Computed values

Within phonons alone in r2SCAN, at 300 K, Mo2Ga2C in P63/mmc is found to have a conduction-electron mean free path at room temperature calculated with r2SCAN plus any correction for spin-orbit interaction of 6.5 nm and a phonon contribution to the electrical resistivity at room temperature at the r2SCAN level, with any spin-orbit coupling (SOC) correction included of 27.55 uOhm cm.
rhombohedral Sn2Na5 in R-3m was studied in the Boltzmann equation for a metal (on r2SCAN's electron-phonon coupling, with PBEsol's spin-orbit correction), where its conduction-electron mean free path at room temperature calculated with r2SCAN plus any correction for spin-orbit interaction equals 10.9 nm, its phonon-limited electrical resistivity at room temperature equals 34.95 uOhm cm, its line resistivity at 8 nm linewidth and 300 K (square cross-section, r2SCAN with any spin-orbit coupling correction) equals 63.3 uOhm cm, its Drude relaxation time at room temperature (r2SCAN, with any spin-orbit correction) equals 17.9 fs, its resistivity anisotropy ρ_max/ρ_min (r2SCAN, with any spin-orbit correction) equals 1.76 and its lowest principal value of ρ_e-ph at room temperature from r2SCAN with any correction for spin-orbit interaction equals 29.90 uOhm cm.
Within the Boltzmann equation for a metal (on r2SCAN's electron-phonon coupling, with PBEsol's spin-orbit correction), InZr4Te8 in R-3m is found to have a conduction-electron mean free path at room temperature calculated with r2SCAN plus any correction for spin-orbit interaction of 4.0 nm, a phonon-limited electrical resistivity at room temperature of 136.43 uOhm cm, a line resistivity at 8 nm linewidth and 300 K (square cross-section, r2SCAN with any spin-orbit coupling correction) of 122.4 uOhm cm, a Drude relaxation time at room temperature (r2SCAN, with any spin-orbit correction) of 10.3 fs, a resistivity anisotropy ρ_max/ρ_min (r2SCAN, with any spin-orbit correction) of 10.92 and a lowest principal value of ρ_e-ph at room temperature from r2SCAN with any correction for spin-orbit interaction of 95.12 uOhm cm.
Within phonons alone in r2SCAN, at 300 K, hexagonal Pd6Ca2P3 in P-62m is found to have a conduction-electron mean free path at room temperature calculated with r2SCAN plus any correction for spin-orbit interaction of 11.6 nm and a phonon contribution to the electrical resistivity at room temperature at the r2SCAN level, with any spin-orbit coupling (SOC) correction included of 26.56 uOhm cm.
ScHf2N2 in Immm was studied in the Boltzmann equation for a metal (on r2SCAN's electron-phonon coupling, with PBEsol's spin-orbit correction), where its conduction-electron mean free path at room temperature calculated with r2SCAN plus any correction for spin-orbit interaction equals 4.4 nm, its phonon-limited electrical resistivity at room temperature equals 36.54 uOhm cm, its line resistivity at 8 nm linewidth and 300 K (square cross-section, r2SCAN with any spin-orbit coupling correction) equals 36.6 uOhm cm, its Drude relaxation time at room temperature (r2SCAN, with any spin-orbit correction) equals 7.3 fs, its resistivity anisotropy ρ_max/ρ_min (r2SCAN, with any spin-orbit correction) equals 1.81 and its lowest principal value of ρ_e-ph at room temperature from r2SCAN with any correction for spin-orbit interaction equals 26.98 uOhm cm.
monoclinic MoNbS4 in Pm was studied in phonons alone in r2SCAN, at 300 K, where its conduction-electron mean free path at room temperature calculated with r2SCAN plus any correction for spin-orbit interaction equals 1.9 nm and its phonon contribution to the electrical resistivity at room temperature at the r2SCAN level, with any spin-orbit coupling (SOC) correction included equals 222.76 uOhm cm.
Within phonons alone in r2SCAN, at 300 K, C15 Pd2Ca in Fd-3m is found to have a conduction-electron mean free path at room temperature calculated with r2SCAN plus any correction for spin-orbit interaction of 8.7 nm and a phonon contribution to the electrical resistivity at room temperature at the r2SCAN level, with any spin-orbit coupling (SOC) correction included of 20.26 uOhm cm.
TaRhGa in P-62m was studied in the Boltzmann equation for a metal (on r2SCAN's electron-phonon coupling, with PBEsol's spin-orbit correction), where its conduction-electron mean free path at room temperature calculated with r2SCAN plus any correction for spin-orbit interaction equals 3.0 nm, its phonon-limited electrical resistivity at room temperature equals 93.63 uOhm cm, its line resistivity at 8 nm linewidth and 300 K (square cross-section, r2SCAN with any spin-orbit coupling correction) equals 62.2 uOhm cm, its Drude relaxation time at room temperature (r2SCAN, with any spin-orbit correction) equals 5.6 fs, its resistivity anisotropy ρ_max/ρ_min (r2SCAN, with any spin-orbit correction) equals 2.50 and its lowest principal value of ρ_e-ph at room temperature from r2SCAN with any correction for spin-orbit interaction equals 56.20 uOhm cm.
Within phonons alone in r2SCAN, at 300 K, ZrMo7 in Im-3m is found to have a conduction-electron mean free path at room temperature calculated with r2SCAN plus any correction for spin-orbit interaction of 15.0 nm and a phonon-limited electrical resistivity at room temperature of 6.19 uOhm cm.
trigonal TaTiN in P3m1 was studied in the Boltzmann equation for a metal (on r2SCAN's electron-phonon coupling, with PBEsol's spin-orbit correction), where its conduction-electron mean free path at room temperature calculated with r2SCAN plus any correction for spin-orbit interaction equals 12.3 nm, its phonon contribution to the electrical resistivity at room temperature at the r2SCAN level, with any spin-orbit coupling (SOC) correction included equals 21.83 uOhm cm, its line resistivity at 8 nm linewidth and 300 K (square cross-section, r2SCAN with any spin-orbit coupling correction) equals 41.0 uOhm cm, its Drude scattering time τ at room temperature equals 21.75 fs, its resistivity anisotropy ρ_max/ρ_min (r2SCAN, with any spin-orbit correction) equals 1.63 and its lowest principal value of ρ_e-ph at room temperature from r2SCAN with any correction for spin-orbit interaction equals 16.18 uOhm cm.
hexagonal Cu3Si in P63/mmc was studied in phonons alone in r2SCAN, at 300 K, where its conduction-electron mean free path at room temperature calculated with r2SCAN plus any correction for spin-orbit interaction equals 15.0 nm and its phonon contribution to the electrical resistivity at room temperature at the r2SCAN level, with any spin-orbit coupling (SOC) correction included equals 6.08 uOhm cm.
orthorhombic GaPd2Ba in Pmmn was studied in phonons alone in r2SCAN, at 300 K, where its conduction-electron mean free path at room temperature calculated with r2SCAN plus any correction for spin-orbit interaction equals 12.1 nm and its phonon-limited electrical resistivity at room temperature equals 17.04 uOhm cm.
hexagonal CdMg15 in P-6m2 was studied in phonons alone in r2SCAN, at 300 K, where its conduction-electron mean free path at room temperature calculated with r2SCAN plus any correction for spin-orbit interaction equals 20.7 nm and its phonon contribution to the electrical resistivity at room temperature at the r2SCAN level, with any spin-orbit coupling (SOC) correction included equals 6.44 uOhm cm.
MgZr4N5 in I4/m was studied in phonons alone in r2SCAN, at 300 K, where its conduction-electron mean free path at room temperature calculated with r2SCAN plus any correction for spin-orbit interaction equals 7.1 nm and its phonon-limited electrical resistivity at room temperature equals 18.76 uOhm cm.
Ti2NbC in C2/m was studied in phonons alone in r2SCAN, at 300 K, where its conduction-electron mean free path at room temperature calculated with r2SCAN plus any correction for spin-orbit interaction equals 2.9 nm and its phonon-limited electrical resistivity at room temperature equals 43.32 uOhm cm.
RhCuGa2 in Cmme was studied in phonons alone in r2SCAN, at 300 K, where its conduction-electron mean free path at room temperature calculated with r2SCAN plus any correction for spin-orbit interaction equals 36.9 nm and its phonon contribution to the electrical resistivity at room temperature at the r2SCAN level, with any spin-orbit coupling (SOC) correction included equals 24.87 uOhm cm.